First-principles data

* Zn2Nb2Se5 (P3m1): r2SCAN+rVV10 mass density 6.21 g/cm^3, energy relative to the most stable decomposition products 233 meV atom⁻¹, cohesive energy Ec 4.10 eV per atom, N(EF) 0.49 per eV per atom
* LiRh2Al (Fm-3m, No. 225): r2SCAN magnetic moment per atom 0.0 μ_B/atom
* MoO (P-4m2): r2SCAN+U volume 13 Å³/atom
* ScNbFe3Ni (R3m, No. 160): revTPSS maximum local magnetic moment 1.56 μB, μ_0M_s 0.00 T, unsigned degree of spin polarisation at EF 0.00 %, magnetic energy difference ΔE = E_other − EFM (lowest-energy other order) -29 meV per magnetic atom
* AuGeSe3 (C2/m): r2SCAN+rVV10 ΔEf -0.1 eV per atom
* TiTaCo6 (Fm-3m), (111) surface, no spin: PBEsol surface energy γ 3.0 J/m2
* Co7Ge3 (31-2) surface (C2/m, No. 12): r2SCAN surface energy γ 1.4 J/m2
* Zn4As2Se (P3m1, No. 156): r2SCAN+rVV10 mass density 5.54 g/cm^3, cohesive energy Ec 2.55 eV per atom
* Mo2Be17 (P6_3/mmc, No. 194): r2SCAN volume 9 Å³/atom
* tetragonal HfO2: HSE06 calculated band gap Eg 6.4 eV; vs observed: HfO2 (phase not stated): band gap 5.8 eV (approximate value)
* C5H5N3S3 (20-1) surface (C2/c, No. 15): r2SCAN+rVV10 surface energy γ 0.1 J/m2
* Ta3Ir3Bi2 (P-1, No. 2): r2SCAN+rVV10 magnetic moment per atom 0.0 μ_B/atom
* Zn3O2 (P4_2/mcm, No. 132): r2SCAN mass density 3.72 g/cm^3, energy relative to the most stable decomposition products 441 meV atom⁻¹, cohesive energy Ec 2.89 eV per atom
* VPdAu (C2, No. 5): r2SCAN mass density 12.69 g/cm^3, cohesive energy Ec 4.27 eV per atom, N(EF) 0.562 per eV per atom
* Sr3MnAsF5 (P6_3mc, No. 186): r2SCAN+U modulus of rigidity (G) 33 GPa, modulus of elasticity 85 GPa
* YMoAlC (Amm2, No. 38): r2SCAN calculated band gap Eg 0.0 eV